Simulation summary

Crystal; Case; Functional; Remark; Result
A-type lanthanum(III) oxide; zirconium–fluorine defect pair (Zr_{La}–F_{O}), charge +1, spin 1/2, on the O site with 6 La at a mean 2.73 Å, about C1 symmetry, nucleus: Zr with 5 O at 2.06 to 2.16 Å, part of the defect and with the most spin; PBEsol on HSE06 geometries; "hardly checked against measurements for such a metal; the orbital term is left out, and may be large; the isotropic part lacks core polarization"; ⁹¹Zr dipolar hyperfine term T (A∥ = a_iso + 2T) -6.76 MHz
oxygen vacancy near the interface of silicon (001) with HfSiO4; 0.4 Å into the amorphous HfSiO4 from interface 1, the upper (001) face of silicon against HfSiO4; HISS; "one site in one model; a metastable level in HSE06; a lower structure may be missing; the same calculation in HSE06 missed its lab check"; (+2/+1) charge transition level above the Si VBM 0.10 eV